crystal & space group & case & functional & D(E) averaged from about 0.2 eV below to about 0.2 eV above E$_{F}$ [states/eV per atom] \\
\hline
LuO3 & Cmcm & -1% biaxial strain in the (001) plane & optB88-vdW & 1.071 \\